First-principles data

crystal	space group	case	theory	remark	isotropic ⁶⁷Zn hyperfine coupling a [MHz]	axial ⁶⁷Zn hyperfine coupling b (A∥ = a + 2b) [MHz]
InGaZnO4	P2/m	interstitial N, Ga and Zn ordered in rows, charge +2, spin 1/2, about Cs symmetry, nucleus: Zn with 3 O at 1.94 to 1.96 Å, 2.99 Å from the atom with the most spin, mean of 2 alike	PBEsol on HSE06 geometries	the isotropic part lacks core polarization	9.32	0.71
zinc(II) oxide	-	arsenic substitutional on oxygen, charge 0, spin 1/2, about Cs symmetry, nucleus: Zn with 3 O at 1.95 to 1.97 Å and 1 As at 2.33 Å, 2.33 Å from the atom with the most spin, mean of 2 alike	r2SCAN on HSE06 geometries	the isotropic part lacks core polarization	6.98	4.78
diamond cubic Si	Fd-3m	As on Si's site next to Zn on Si's site, charge +1, spin 1, about C3v symmetry, nucleus: Zn with 3 Si at 2.43 to 2.44 Å and 1 As at 2.44 Å, part of the defect and with the most spin	HSE06 hybrid DFT	the ground state is unsure; probably depends on the cell's size; the isotropic part lacks core polarization	-22.0	-5.17